Simulation summary

Within HSE06, WIr2Al8 (space group Immm) (remark: doubtful: it includes the strain energy of another functional's geometry) is found to have an E_form of -0.62 eV per atom.
La₂MgSiO₆ (space group I4/m, tetragonal) was studied in r2SCAN, where its E_form equals -3.50 eV per atom.